First-principles data

indium monoantimonide (space group Cmcm, #63), point defect Mn_{In} (site 1 of 2), doped with 16.7% manganese
functional: DFT-r2SCAN
lattice constant a: 5.993 Å
lattice constant b: 6.106 Å
lattice constant c: 18.26 Å
mean distance from the doped site to its 8 nearest neighbours: 3.196 Å
change in volume per atom: -3.088 %

Ir3Co5 intermetallic (space group I4/mmm, #139), point defect Al_{Co} (next to 8 Co and 4 Ir), 1 of 20 replaced
functional: DFT-r2SCAN
lattice constant a: 5.276 Å
lattice constant c: 7.222 Å
mean distance from the doped site to its 12 nearest neighbours: 2.657 Å
change in volume per atom: 0.443 %

SrSi2-type barium silicide, point defect N_{Si}, doped with 3.12% nitrogen
functional: DFT-r2SCAN
lattice constant a: 6.702 Å
mean distance from the doped site to its 3 nearest neighbours: 2.001 Å
change in volume per atom: -1.698 %

La3Pt7Ag2 intermetallic (space group C2/m, #12)
functional: DFT-r2SCAN
lattice constant a: 9.568 Å
lattice constant b: 5.525 Å
lattice constant c: 9.509 Å

A15 V3Al, point defect Ge_{Al}, doped with 12.5% germanium
functional: DFT-r2SCAN
lattice constant a: 4.776 Å
mean distance from the doped site to its 12 nearest neighbours: 2.648 Å
change in volume per atom: -0.420 %

chalcopyrite zinc silicon nitride, point defect Cu_{Zn}, 1 of 10 replaced
functional: DFT-r2SCAN
lattice constant a: 4.449 Å
lattice constant c: 8.254 Å
mean distance from the doped site to its 4 nearest neighbours: 2.032 Å
change in volume per atom: -0.161 %

orthorhombic copper germanium selenide, point defect Zn_{Cu}, doped with 25% zinc
functional: DFT-r2SCAN
lattice constant a: 4.187 Å
lattice constant b: 11.72 Å
lattice constant c: 5.421 Å
mean distance from the doped site to its 4 nearest neighbours: 2.475 Å
change in volume per atom: 2.781 %

anti-K2NiF4-type Ca4Bi2O, point defect S_{O}, 1 of 5 replaced
functional: DFT-r2SCAN
lattice constant a: 4.808 Å
lattice constant c: 16.62 Å
mean distance from the doped site to its 4 nearest neighbours: 2.621 Å
change in volume per atom: 3.751 %

Sn2GeSi3N8 (space group R3m, #160), point defect Ce_{Sn} (4-fold site), 1 of 4 replaced
functional: DFT-r2SCAN
lattice constant a: 5.832 Å
lattice constant c: 14.86 Å
mean distance from the doped site to its 4 nearest neighbours: 2.140 Å
change in volume per atom: 2.868 %

rock-salt titanium(IV) carbide, point defect F_{C}, 1 of 27 replaced
functional: DFT-r2SCAN
lattice constant a: 4.335 Å
mean distance from the doped site to its 6 nearest neighbours: 2.298 Å
change in volume per atom: 0.500 %

scandium copper selenide (ScCuSe2) (space group P2/m, #10), point defect Sb_{Se} (next to 2 Cu and 3 Sc), 1 of 16 replaced
functional: DFT-PBEsol
lattice constant a: 6.290 Å
lattice constant b: 3.854 Å
lattice constant c: 6.686 Å
mean distance from the doped site to its 5 nearest neighbours: 2.707 Å
change in volume per atom: 1.220 %

Sc4RhCo2Zn intermetallic (space group R-3m, #166), point defect Ir_{Rh}, 1 of 4 replaced
functional: DFT-r2SCAN
lattice constant a: 4.540 Å
lattice constant c: 22.38 Å
mean distance from the doped site to its 8 nearest neighbours: 2.755 Å
change in volume per atom: 0.072 %

hafnium zirconium carbide (Hf2ZrC3) (space group P-1, #2), point defect Sc_{Zr}, 1 of 4 replaced
functional: DFT-r2SCAN
lattice constant a: 3.295 Å
lattice constant b: 5.708 Å
lattice constant c: 8.716 Å
mean distance from the doped site to its 6 nearest neighbours: 2.354 Å
change in volume per atom: -0.288 %

SnSiGe2 (space group P-4m2, #115), point defect Al_{Si} (site 1 of 2), 1 of 8 replaced
functional: DFT-r2SCAN
lattice constant a: 4.128 Å
lattice constant c: 23.47 Å
mean distance from the doped site to its 4 nearest neighbours: 2.488 Å
change in volume per atom: 0.699 %

anorpiment (arsenious sulfide), point defect Sb_{S} (site 5 of 6), 1 of 24 replaced
functional: r2SCAN+D3(BJ)
lattice constant a: 5.798 Å
lattice constant b: 8.791 Å
lattice constant c: 10.30 Å
mean distance from the doped site to its 2 nearest neighbours: 2.665 Å
change in volume per atom: 1.051 %

cinnabar (mercury(II) sulfide) (space group P3221, #154)
functional: r2SCAN+D3(BJ)
lattice constant a: 4.181 Å
lattice constant c: 9.556 Å
measured: a = 4.149, c = 9.495 Å (cinnabar, 298 K, X-ray diffraction)

titanium tantalum niobium carbide (Ti2TaNbC4) (space group Pmm2, #25), point defect N_{C} (site 4 of 4), 1 of 16 replaced
functional: DFT-r2SCAN
lattice constant a: 3.112 Å
lattice constant b: 4.401 Å
lattice constant c: 6.221 Å
mean distance from the doped site to its 6 nearest neighbours: 2.246 Å
change in volume per atom: -0.276 %

strontium gold arsenide (Sr8AuAs5) (space group I-4, #82), point defect La_{Sr} (site 2 of 2), 1 of 16 replaced
functional: DFT-r2SCAN
lattice constant a: 9.484 Å
lattice constant c: 9.479 Å
mean distance from the doped site to its 10 nearest neighbours: 3.419 Å
change in volume per atom: -0.351 %

strontium silver bismuth antimonide (Sr2Ag4BiSb3) (space group C222, #21)
functional: DFT-r2SCAN
lattice constant a: 6.636 Å
lattice constant b: 6.677 Å
lattice constant c: 12.07 Å

Mg13Ag2 intermetallic (space group P-1, #2), point defect In_{Ag}, 1 of 6 replaced
functional: DFT-r2SCAN
remark: doubtful: the k-mesh, or the interpolation on it, may be too coarse
lattice constant a: 5.772 Å
lattice constant b: 7.691 Å
lattice constant c: 8.058 Å

titanium niobium silicide (TiNb2Si6) (space group C222, #21)
functional: DFT-r2SCAN
lattice constant a: 4.758 Å
lattice constant b: 8.271 Å
lattice constant c: 6.574 Å
density: 5.164 g/cm³
mean distance to the nearest neighbour: 2.564 Å
shortest distance between two atoms: 2.545 Å

cubic Laves phase NbCo2, point defect Pb_{Nb}, 1 of 8 replaced
functional: DFT-r2SCAN
lattice constant a: 6.705 Å
mean distance from the doped site to its 16 nearest neighbours: 2.867 Å
change in volume per atom: 1.374 %

ZnInSn (space group F-43m)
functional: DFT-r2SCAN
lattice constant a: 6.614 Å
density: 6.862 g/cm³
mean distance to the nearest neighbour: 2.864 Å
shortest distance between two atoms: 2.864 Å

iron gallium silicide (Fe2GaSi) (space group P4/mmm, #123)
functional: DFT-r2SCAN
lattice constant a: 2.770 Å
lattice constant c: 5.667 Å

Ga3Al4PAs6 (space group Cm, #8)
functional: DFT-r2SCAN
lattice constant a: 13.23 Å
lattice constant b: 3.993 Å
lattice constant c: 11.96 Å

copper titanium chromium sulfide (Cu2Ti3CrS8) (space group R-3m, #166), point defect Te_{S} (next to 1 Cu and 3 Ti), 1 of 16 replaced
functional: DFT-r2SCAN
remark: not the ground state
lattice constant a: 7.055 Å
lattice constant c: 17.63 Å
mean distance from the doped site to its 4 nearest neighbours: 2.646 Å
change in volume per atom: 2.634 %

rubidium silver gold hydride (Rb2AgAuH6) (space group I4/mmm, #139)
functional: DFT-r2SCAN
lattice constant a: 5.957 Å
lattice constant c: 9.119 Å

yttrium indium vanadium oxide (YInV2O8) (space group I-4m2, #119), point defect Ta_{V} (site 2 of 2), 1 of 6 replaced
functional: DFT-r2SCAN
lattice constant a: 7.024 Å
lattice constant c: 6.344 Å
mean distance from the doped site to its 4 nearest neighbours: 1.832 Å
change in volume per atom: 2.143 %

cupric selenate (space group Pnma, #62), point defect Br_{O} (1-fold site), 1 of 32 replaced
functional: DFT-PBEsol
remark: doubtful
lattice constant a: 8.774 Å
lattice constant b: 6.950 Å
lattice constant c: 5.239 Å
mean distance from the doped site to its nearest neighbour: 2.335 Å
change in volume per atom: 8.358 %

D019 Fe3Ge
functional: DFT-r2SCAN
lattice constant a: 5.169 Å
lattice constant c: 4.231 Å
measured: a = 5.19, c = 4.22 Å (hexagonal D0_19 (ε))

Ga3AlP2Sb2 (space group Pmm2, #25), point defect Hg_{Ga} (site 2 of 3), doped with 16.7% mercury
functional: DFT-r2SCAN
lattice constant a: 3.998 Å
lattice constant b: 4.163 Å
lattice constant c: 11.95 Å
mean distance from the doped site to its 4 nearest neighbours: 2.671 Å
change in volume per atom: 1.897 %

indium gallium aluminum nitride (In2Ga2AlN5) (space group C2, #5)
functional: DFT-r2SCAN
lattice constant a: 10.34 Å
lattice constant b: 4.685 Å
lattice constant c: 7.328 Å
density: 6.087 g/cm³
mean distance to the nearest neighbour: 1.963 Å
β of the conventional cell: 134.2 °